cubic Y$_{2}$O$_{3}$, F$_\text{O}$–F$_\text{O}$ center, charge -1, spin 1/2, about C1 symmetry, nucleus: Y with 6 O at 2.24 to 2.37 Å, 3.74 Å from the atom with the most spin by HSE06 (remark: hardly checked against measurements for such a metal; the orbital term is left out, and may be large; the isotropic part lacks core polarization) -> smallest-magnitude principal component of A(⁸⁹Y) -14.1 MHz, intermediate-magnitude principal value of the ⁸⁹Y hyperfine tensor -15.0 MHz, ⁸⁹Y HFC principal value (largest in magnitude) -22.4 MHz